Simulation summary

compound	space group	system	functional	formation energy E$_f$ [eV]
Sr3MgP	Pm-3m	neutral Mg-on-Sr antisite, 40-atom cell, from the pure elements	PET-OMat-S (machine-learned potential)	1.07
Na$_2$LiRhH$_6$	Fm$\bar{3}$m	neutral Na vacancy, 40-atom supercell, referenced to the pure elements	r2SCAN	4.16